orthorhombic Na$_3$PN$_2$O$_6$ (space group Imm2, No. 44), (010) surface plane, film thickness 10.5 Å by r2SCAN => computed energy gap 2.80 eV
orthorhombic GaAlSb$_2$ (space group Pmc2$_1$, No. 26), (010) surface plane, film thickness 22.7 Å by PBE+D3(BJ) => computed energy gap 0.64 eV
orthorhombic Al$_3$As$_2$Sb (space group Imm2, No. 44), (100) surface plane, film thickness 8.3 Å by LDA (remark: doubtful: the k-points may have missed a band edge, or a crossing of bands) => computed energy gap 0.98 eV
In2Ga2PSb3 (space group Pmm2) by PBE => computed energy gap 0.00 eV
GaP, (110) surface plane, film thickness 5.8 Å by HSE06@PBE => computed energy gap 1.13 eV [lab value: bulk GaP (zincblende, F-43m): band gap = 2.3 eV (300 K)]
BaYbPBr (space group R3m), (11-20) surface, 8.9 Å film by PBE (remark: 4f levels left out) => computed energy gap 1.20 eV
trigonal In$_2$GaAlN$_4$ (space group P3m1, No. 156), (11$\bar{2}$0) surface plane, film thickness 6.7 Å by PBE0@PBE => computed energy gap 2.58 eV
Ru, (0001) film, ~13 Å thick, outermost Ru replaced by Pd by LDA (VWN) => computed energy gap 0.00 eV